Mo<sub>3</sub>Si in Pm-3n, V_Si–S complex, S coordinated by 12 Mo; r2SCAN; ħω_min of the three S normal modes (frozen host) 22 meV; ħω_2 of S in the frozen host (ω<sub>1</sub> ≤ ω<sub>2</sub> ≤ ω<sub>3</sub>) 22 meV; energy of the highest of the three local vibrational modes of S in a frozen host lattice 22 meV
MoN in Pnma, S trapped at a vacancy of N, S next to 6 Mo and 6 N; r2SCAN; ħω_min of the three S normal modes (frozen host) 51 meV; ħω_2 of S in the frozen host (ω<sub>1</sub> ≤ ω<sub>2</sub> ≤ ω<sub>3</sub>) 57 meV; energy of the highest of the three local vibrational modes of S in a frozen host lattice 58 meV